DFT results

1. monoclinic CoNiSi₄ (C2/m, No. 12), -3% isotropic strain within the (010) plane: GGA-PBE lattice constant a 12.24 angstrom, b-axis lattice constant 3.890 angstrom, c-axis length 6.398 angstrom, density 5.094 g/cm³, average nearest-neighbour interatomic distance 2.269 angstrom, minimum distance from Si to its nearest neighbors 2.250 angstrom